First-principles data

MoOCl₄ on O-precovered Mo(321) (10.8 O/nm²), slab area 1.11 × 10⁻¹⁴ cm² per cell | optB88-vdW//rev-vdW-DF2 (remark: the same calculation in rev-vdW-DF2 missed its lab check on clean surfaces; the layer rearranges into a higher form than its reference, and a lower one may exist; it may split as it lands) | adsorption energy (negative if bound) -3.35 eV | change in adsorption energy from the clean surface (positive if weaker) 3.44 eV
gaseous MoI3 | PBE0-D3(BJ) | dipole moment 0.00 D | HOMO energy -6.86 eV | calculated HOMO-LUMO gap 3.00 eV | zero-point energy 5.1 kJ/mol | standard entropy at 298 K 393 J/(mol K)